Compound & Space group & Functional & Calculated E_gap [eV] \\
\hline
Gd3(BO3)S3 & P-1, triclinic & r2SCAN meta-GGA & 1.84 \\
Ac2ZnTiO6 & Fm-3m, cubic & r2SCAN meta-GGA & 3.27 \\
CdIBr & P3m1, trigonal & HSE06 hybrid DFT & 3.18 \\
NaMgNbO4 & C2, monoclinic & r2SCAN meta-GGA & 4.22 \\
TiNi2Be3 & P6/mmm, hexagonal & r2SCAN meta-GGA & 0.00 \\
AgBe2BSe4 & I-42m, tetragonal & HSEsol & 2.86 \\
Hf(SeO3)2 & Pnnm, orthorhombic & HSE06 hybrid DFT & 5.68 \\
WFe4CoAl4 & P4/m, tetragonal & r2SCAN meta-GGA & 0.00 \\
SrLaZnInSe5 & Cmc21 & HSE06 hybrid DFT & 1.24 \\
RbCd4S4Br & P3m1, trigonal & HSE06 hybrid DFT & 2.37 \\
NiMo2O6 & Pbcn, orthorhombic & HSE06 hybrid DFT & 1.33 \\
Mg4Mn5(AsO4)6 & C2 & r2SCAN+U & 2.18 \\